Calculated properties

At the PBEsol level, cubic Ti₁₂Ir₃Si (Fm3̄) shows a net spin moment of 0.00 μB per atom.

At the r2SCAN level, pirquitasite (silver zinc tin sulfide) (I4̄) shows a D_calc of 4.77 g/cm^3, a ΔE vs. competing phases of -12 meV/atom and a cohesion energy of 3.28 eV per atom. Experiment gives it a density of 4.822 g/cm³ (pirquitasite, calculated from X-ray cell, X-ray diffraction).

According to r2SCAN+rVV10, α-potassium aluminum hydride has an E_f of -0.28 eV per atom. In experiments on KAlH4 (Pnma), the formation enthalpy is -183.7 kJ/mol (single crystal, 298 K).

At the r2SCAN+rVV10 level, pyrite-type magnesium ditelluride shows an E_f of -0.71 eV per atom.

According to r2SCAN, monoclinic LiCu₃Ge₂O₆ (C2/m) has a theoretical band gap of 1.37 eV.

According to r2SCAN, hexagonal Ni₂MnSeS₂ (P6₃/mmc) has a bulk modulus of 95 GPa.

According to r2SCAN+rVV10, monoclinic Ag₂ZnGeTe₄ (Pc) has an E_f of -0.18 eV per atom.

At the r2SCAN level, the (202̄1) face of trigonal Zn₂CoMn₉N₁₂ (P3̄m1) shows a γ_surf of 1.43 J/m^2.

According to r2SCAN, Sc3SiC3 (P63mc) has a shear modulus of 72 GPa and a Young's modulus E of 185 GPa.

At the r2SCAN level, the (140) surface of perovskite MnVO3 (Pnma) shows a γ_surf of 0.95 J/m^2.

At the r2SCAN+rVV10 level, Hg4TeSeS2 (I-42m) shows a D_calc of 7.79 g/cm^3, a ΔE vs. competing phases of 45 meV/atom, a cohesion energy of 1.97 eV per atom and a total density of states (TDOS) at E_F of 0.01 per eV per atom.

According to r2SCAN+rVV10, orthorhombic Ca₂CdBi₂ (Pnma) has a D_calc of 6.60 g/cm^3, a ΔE vs. competing phases of -13 meV/atom and a cohesion energy of 2.98 eV per atom.

According to r2SCAN+rVV10, Ba3LaZr2Ti2N8 (Pm) has a bulk modulus of 126 GPa.

According to r2SCAN, cubic TbNi₄Au (F4̄3m) has a volume of 13.8 Å^3/atom.

According to strained cells' stresses (r2SCAN), orthorhombic AgGaTe₂ (silver gallium telluride) (Pna2₁) (temperature: 900, bands: hse06, carriers: electrons, doping: 19) has a longitudinal modulus M passed to AMSET of 69 GPa.

According to r2SCAN+rVV10, the (110) surface of Li3GaGe2 (Cmcm) (remark: perhaps lowered by a distortion) has a γ_surf of 0.63 J/m^2.